At the r2SCAN level, the (001) surface of HoMgSn (space group I4/mmm) (ending in Ho over Sn) shows an isotropic surface stress f (tensile positive) of 0.8 N/m. At the r2SCAN level, UGeS(001) (space group P4/nmm, No. 129) (S-terminated, with U beneath) shows an isotropic surface stress f (tensile positive) of 2.1 N/m. According to r2SCAN, V4As3(10-1) (space group C2/m, No. 12) (As-terminated, with V and VAs beneath) has an isotropic surface stress f (tensile positive) of 0.8 N/m. At the r2SCAN level, the (10-10) surface of LiYbCu2P2 (space group P-3m1) (ending in half a plane of LiYb over CuP) shows an isotropic surface stress f (tensile positive) of 0.7 N/m. At the r2SCAN level, Pd5Ba2Ge4(110) (space group Cmce, No. 64) (Pd-terminated, with Ge and Ba beneath) shows an isotropic surface stress f (tensile positive) of 1.7 N/m. At the r²SCAN+rVV10 level, the (201) surface of HgGeSe (space group C2/m) (ending in Hg over Ge) shows an isotropic surface stress f (tensile positive) of 0.2 N/m. According to r2SCAN, Al8Cr4Lu(110) (space group I4/mmm, No. 139) (terminated by a half-occupied layer of Cr, with 2 Al beneath) has an isotropic surface stress f (tensile positive) of 1.4 N/m. According to r²SCAN+rVV10, the (0001) surface of BiInTe2 (space group R-3m) (ending in half a plane of In over Te) has an isotropic surface stress f (tensile positive) of 0.5 N/m. At the r2SCAN level, EuF2(100) (space group Fm-3m, No. 225) (terminated by a half-occupied layer of Eu, with 2 F beneath) shows an isotropic surface stress f (tensile positive) of 0.2 N/m. According to r2SCAN, AgMg2Ca(100) (space group Cmcm, No. 63) (AgMg2Ca-terminated, with AgMg2Ca beneath) has an isotropic surface stress f (tensile positive) of 0.6 N/m. At the r2SCAN level, RhNiAs(111) (space group P4/nmm, No. 129) (As-terminated, with Rh beneath) shows an isotropic surface stress f (tensile positive) of 2.7 N/m. At the r²SCAN+rVV10 level, Ba2GeTe2S2(10-1) (space group P21/m, No. 11) (Ba-terminated, with Te and 2 S beneath) shows an isotropic surface stress f (tensile positive) of 0.1 N/m. According to r2SCAN, α-FeP4(131) (space group P21/c, No. 14) (terminated by 7 P, with 5 P beneath) has an isotropic surface stress f (tensile positive) of 0.7 N/m. According to r2SCAN, Co4Nb4Si7(100) (space group I4/mmm, No. 139) (terminated by 2 Si, with Si beneath) has an isotropic surface stress f (tensile positive) of 3.3 N/m. At the r2SCAN level, the (10-10) surface of Ag3O (space group P-31m) (ending in O over 2 Ag) shows an isotropic surface stress f (tensile positive) of 1.7 N/m. According to r²SCAN+U, MnNa2GeO4(010) (space group Pc, No. 7) (NaMnO-terminated, with O, O and Ge beneath) has an isotropic surface stress f (tensile positive) of -0.2 N/m. According to r2SCAN, the (010) surface of La2NiIrZn4 (space group Amm2) (ending in La2NiIrZn4 over La2NiIrZn4) has an isotropic surface stress f (tensile positive) of 1.2 N/m. According to r2SCAN, Ti3PbO7(001) (space group P21/m, No. 11) (O-terminated, with O and Ti beneath) has an isotropic surface stress f (tensile positive) of 3.5 N/m. At the r2SCAN level, Al3Ni5(221) (space group Cmmm, No. 65) (NiAl-terminated, with Ni3Al beneath) shows an isotropic surface stress f (tensile positive) of 3.1 N/m. At the r2SCAN level, cubic perovskite VBaO3(111) (terminated by a half-occupied layer of V, with BaO3 beneath) shows an isotropic surface stress f (tensile positive) of -2.9 N/m. At the r2SCAN level, Sn3Sr5(112) (space group I4/mcm, No. 140) (terminated by a half-occupied layer of Sr, with Sr beneath) shows an isotropic surface stress f (tensile positive) of 0.5 N/m. At the r2SCAN level, Os4NdB4(001) (space group P42/n, No. 86) (Os2B2-terminated, with Nd beneath) shows an isotropic surface stress f (tensile positive) of 2.7 N/m. At the r2SCAN level, the (0001) surface of LaYCu2Si2 (space group P-3m1) (ending in half a plane of La over CuSi) shows an isotropic surface stress f (tensile positive) of 0.5 N/m. At the r2SCAN level, AgBa(101) (space group Pnma, No. 62) (Ba-terminated, with Ba and Ag beneath) shows an isotropic surface stress f (tensile positive) of 0.7 N/m.